## α-cristobalite SiO$_{2}$(101) with a single-silanol density of 4.9 nm⁻², band of the Si-O stretch of OH bonded to Si (mixed with the motion of the slab's own bonds; the higher in wavenumber of 2 such; 2 modes per cell) at the reacting site after the step O-SiMe3* + SiCl4 → O-SiCl3* + SiMe3Cl (earlier: SiMe3(NMe2) binds at O-H and loses NMe2 as HNMe2), lateral cell size 1.6 nm²
PBEsol results
remark: the product may have lower forms
mean length of the stretching bonds: 1.625 Å